Computed values

Al2Ga2TeSe2S (Pm, monoclinic) by MS2 (remark: doubtful: it includes the strain energy of another functional's geometry) => energy of mixing from Ga4TeSe2S and Al4TeSe2S in the Pm structure -20.14 meV/atom